{"formula": "MnZnGa2", "sg": "P4/mmm", "case": "aluminum replacing zinc, 1/8 substitution", "xc": "r2SCAN", "electronic density of states near the Fermi level (within about 0.4 eV) [states/eV per atom]": 0.242, "total magnetization of the cell [Bohr magnetons]": 0.000, "largest local spin magnetic moment μ_spin [Bohr magnetons]": 3.699}